{"compound": "rhombohedral TiNb₆N₇", "space_group": "R3̄m", "method": "GGA-PBEsol", "near-Fermi-level density of states (DOS, window half-width ≈ 0.4 eV) [states/eV per atom]": 0.463}
{"compound": "tetragonal ordered W₀.₇₅Mo₀.₂₅Se₃", "space_group": "P4/mmm", "method": "LDA", "remark": "doubtful", "near-Fermi-level density of states (DOS, window half-width ≈ 0.4 eV) [states/eV per atom]": 0.705}